First-principles data

| crystal | symmetry | case | functional | remark | result |
|---|---|---|---|---|---|
| AlCTa2 | #194 | Co(i) diffusion | r2SCAN | - | magnetic moment of Co in the lowest-energy state 0.0 μB; relaxation volume Ω_rel of the lowest-energy state 7.0 Å^3; shortest Co–Al interatomic distance in the most stable configuration 2.17 angstrom; shortest Co–Ta interatomic distance in the most stable configuration 2.80 angstrom |
| Si | - | substitutional Pd, charge q = 0, n_def = 1×10²⁰ cm⁻³ | r2SCAN + T-matrix and Boltzmann transport | this method missed its lab check; rough, as its electronic state depends on the k-points; rough, as an atom is too loosely held to be harmonic | k_L (T = 300 K, boundary scattering length 20 nm) 11.6 W m-1 K-1; k_L (T = 300 K, boundary scattering length 100 nm) 19.4 W m-1 K-1; k_L (T = 300 K, boundary scattering length 1000 nm) 24.2 W m-1 K-1 |